{"compound": "Pt3B", "space_group": "P6_322", "system": "substitutional C on the B site, on 1 of 6 sublattice sites", "method": "PBEsol", "remark": "doubtful", "energy of substitution [eV]": 2.17}
{"compound": "Mg2Zn2S3Te", "space_group": "P3m1", "system": "neutral Mg vacancy (next to 1 S and 3 Te), 32 atoms/cell", "method": "MS-B86bl", "remark": "doubtful", "calculated largest energy gap near the Fermi level [eV]": 0.758}